bismuth oxide (Bi₂O₃) (No. 227), ion: O, by: vacancy, charge: -2, directions: 1
functional: r2SCAN (on a learned potential's structures, which DFT didn't relax again where its forces were small, with any size correction from that potential's own relaxations)
remark: here with no correction for the supercell's size
migration barrier for O²⁻ by vacancies along the easiest path: 0.32 eV